DFT results

Calculations on a neutral vacancy on the hafnium sublattice (site 2 of 2) in ordered Hf0.75Ti0.25N [P4/mmm] (32-atom cell) with r2SCAN yield an average outward displacement of the defect's nearest neighbors of 0.081 Å and a largest atomic shift in the host crystal of 0.105 Å.
Calculations on substitutional aluminum on the indium site in InAgSSe [I2_12_12_1] (1 in 8) with HSE06 yield an a-axis lattice constant of 5.952 Å, a length of lattice vector b of 6.079 Å, a lattice constant c of 11.50 Å, an average distance from the impurity site to the 4 nearest atoms of 2.344 Å and an atomic volume change ΔΩ/Ω_0 of -1.707 %.
With TM, we obtain for Ba2SbSnP(100) [P2_1/m] (14.7 Å film) (remark: doubtful: it includes the strain energy of another functional's geometry) a γ_surf of 0.34 J m-2.
With r2SCAN, we obtain for MnCuSrSe3(110) [Cmcm] (11.2 Å film) a ⟨d_NN⟩ of 2.524 Å, a slab thickness between the outermost nuclei of 10.72 Å and a minimum nearest-neighbour distance of 2.295 Å.
With HSE12s, we obtain for Fe5Mn2(010) [P-1] (10.6 Å film) a computed bandgap of 0.00 eV.
Calculations on GaRh2BaAs(100) [I4mm] (8.4 Å film) with HSE06 yield a workfunction of 3.81 eV.
With MEAM (force field), we obtain for Al5Ni2Ti [I4/mmm] (remark: doubtful: it relaxed to a cell whose proportions differ from the given one's by over 8%) a mean atomic volume of 14.2 Å^3/atom.
With optB86b-vdW, we obtain for Al7As2Sb5 [R3m] a computed maximum gap around the Fermi energy of 0.386 eV and a computed energy gap between occupied and unoccupied states of 0.386 eV.
Calculations on Lu3La5Si8O28 [P1] with PBEsol yield a heat of formation of -3.22 eV/atom.
Calculations on substitutional zinc on the platinum site in Al4Pt3Rh [R3] (1 in 12) with optB88-vdW (remark: doubtful: it includes the strain energy of another functional's geometry) yield a substitution energy E_sub of 1.19 eV.
Calculations on Co2ZrMg(110) [Fm-3m] (4.3 Å film) with HSE06 yield a density of states N(E) averaged over approximately E_F ± 0.2 eV of 0.649 states/eV per atom.
Calculations on a sheet of CdPbBr2I2 [C2/m] (1 layer) with LDA yield an IP of 6.63 eV.
Calculations on Mo2MgSi2(100) [P4/mbm] (9.9 Å film) with r2SCAN yield a γ_surf of 2.62 J m-2.
Calculations on Cu12GaGe3 [Fmm2] with r2SCAN yield a heat of formation of -0.02 eV/atom.
With r²SCAN+SOC, we obtain for substitutional silver on the gold site in AuGeAs2 [I-42d] (1 in 8) (remark: doubtful: it includes the strain energy of another functional's geometry) a substitution energy E_sub of 0.28 eV.
Calculations on substitutional manganese on the aluminum site in AlPd2 [Pnma] (1 in 8) with AM05 yield a density of states N(E) averaged over approximately E_F ± 0.4 eV of 0.367 states/eV per atom, a spin polarization near E_F of 0.75 %, a net spin magnetization integrated over the cell of 4.321 Bohr magnetons and a largest local spin magnetic moment μ_spin of 3.954 Bohr magnetons.
Calculations on a neutral vacancy on the sulfur sublattice in a sheet of manganese disulphide (MnS2) (36-atom cell) with r2SCAN yield a net spin magnetization integrated over the cell of 38 Bohr magnetons and a largest local spin magnetic moment μ_spin of 3.541 Bohr magnetons.
With PET-OMat-S (machine-learned potential), we obtain for FeNi3 [P4/nmm] a heat of formation of -0.01 eV/atom.
With PET-OMat-S (machine-learned potential), we obtain for Cl substituting for Se (site 1 of 3) in Cd2Hg2SSe3 [Pm] (1 in 12) a substitution energy E_sub of -0.70 eV.
Calculations on substitutional mercury on the copper site in Cu2MgGeTe4 [I-42m] (1 in 10) with r2SCAN (remark: doubtful) yield a substitution energy E_sub of 0.47 eV.
Calculations on AgSeO3 [P2_1/m] with rVV10 yield a density of states N(E) averaged over approximately E_F ± 0.2 eV of 0.706 states/eV per atom.
With r2SCAN, we obtain for a neutral vacancy on the nitrogen sublattice (next to 2 Ni) in NiCoCa2N2 [Pmmm] (24-atom cell) (remark: doubtful: the cells may be in different spin or electronic states, so their differences needn't come from the stated change) a density of states N(E) averaged over approximately E_F ± 0.4 eV of 0.496 states/eV per atom.
With HISS, we obtain for orthorhombic perovskite sodium iron trifluoride a magnetic moment of 0.80 μ_B/atom.
With HSE06, we obtain for substitutional fluorine on the nitrogen site in delta-tungsten mononitride [P-6m2] (5.56% F) a density of states N(E) averaged over approximately E_F ± 0.4 eV of 0.321 states/eV per atom.